compound, system, functional, remark, result
β-Si3N4(0001) surface terminated with 6.0 NH2 and 6.0 NH per nm², "band of the symmetric N-H stretch of weakly hydrogen-bonded NH2 bonded to Si (one mode per cell) at the reacting site after the step N-H* + RuCp2 → N-Ru(C5H5)* + CpH, slab model with a cell area of 1.5 nm²", r2SCAN+rVV10, such values missed their lab check in r2SCAN+rVV10; the product may have lower forms, "harmonic frequency 3455 1/cm; harmonic freq. (deuterated, H → D) 2500 1/cm"
amorphous InGaZnO4 with 6.9 OH per nm², "band of the bend of OH bonded to Ga and In (mixed with the antisymmetric W-F stretch of F bonded to W; the 4th highest in wavenumber of 4 such; one mode per cell) at the reacting site before the step O-H* + O-WF5* → (O)2WF4* + HF (earlier: WF6 binds at O-H and loses F as HF), 1.2 nm² cell", rev-vdW-DF2, "such values missed their lab check in r2SCAN+rVV10; one small patch, and a learned potential made the glass", harmonic frequency 458 1/cm
hydroxylated (101) face of α-cristobalite SiO2 with 4.9 OH nm⁻² present as single silanols, "band of the bend of CH bonded to two C and Ir (mixed with the rock of CH2 bonded to two C; the 7th highest in wavenumber of 8 such; one mode per cell) at the reacting site after the step O-H* + Ir(EtCp)(cod) → O-Ir(cod)* + EtCpH (cod = 1,5-cyclooctadiene), slab model with a cell area of 1.6 nm²", DFT (PBEsol), such values missed their lab check in r2SCAN+rVV10; another conformer than in r2SCAN+rVV10; the product may have lower forms, harmonic frequency 888 1/cm
Ge-I, "complex of an Al substitutional and an interstitial F atom, at the measured lattice, charge 0, C1 but nearly Cs symmetry, local vibrational mode: the 2nd highest of 4, an asymmetric Ge-Al-Ge stretch", RPBE, the cell may be too small, harmonic wavenumber for a supercell of 64 lattice sites with single-k-point sampling 407 1/cm